HfVRe (Imma, No. 74) by r2SCAN -> DOS near EF (about ±0.2 eV) 0.445 states/eV per atom
L12 Pd3Pt by PBEsol -> cell volume per atom 14.7 Å³/atom